According to r²SCAN, the 12 O atoms (those within 4 Å of the defect) at an O vacancy (charge +2; the missing O was bonded to 3 In and 1 Ga; nearest metals Ga at 2.1 Å, In at 2.3 Å, In at 2.6 Å, In at 2.6 Å and Ga at 3.3 Å) in amorphous InGaZnO4 of low density (5.53 g/cm³) (remark: not checked against measurements; a learned potential made the glass; includes a lasting rearrangement of the glass; without the cell's charged background, about 0.2 eV higher per unit of positive charge) has a mean initial-state O 1s binding-energy shift (relative to the same atoms without the defect) of 0.33 eV.